Calculated properties

In2GeS5 (space group Fddd) by r2SCAN+rVV10 -> formation enthalpy -0.62 eV/atom